Crystal & Symmetry & Case & Theory & Nearest-neighbor distance averaged over all atoms [angstrom] & Slab thickness between the outermost nuclei [angstrom] & Shortest interatomic distance [angstrom] \\
\hline
TiV$_{2}$C$_{2}$ & Immm, orthorhombic & (010) slab, 4.0 Å slab & r²SCAN & 2.009 & 2.266 & 1.965 \\
HfMoSi & P$\bar{6}$2m, hexagonal & (10$\bar{1}$0) slab, 6.1 Å slab & r²SCAN & 2.572 & 4.476 & 2.495 \\
PbAl2ZrO6 & P-3m1 & (10-10) surface, 11.9 Å film & HSE & 1.867 & 10.99 & 1.667 \\
SrHgO2 & R-3m & (10-10) surface, 11.0 Å film & r²SCAN & 2.085 & 10.29 & 1.935 \\